## amorphous indium-gallium oxide (1:5 In:Ga), Ga atom (bonded to 4 O; 3.98 Å from the defect) at an O vacancy holding one H (charge +1; as H on metal; the missing O was bonded to 1 In and 2 Ga; nearest metals Ga at 1.6 Å, In at 2.3 Å, Ga at 2.7 Å, Ga at 2.9 Å and Ga at 3.2 Å)
LAK on r2SCAN geometries results
remark: such values missed their lab check; a learned potential made the glass; includes a lasting rearrangement of the glass
⁷¹Ga quadrupole coupling constant (C_Q): 12.1 MHz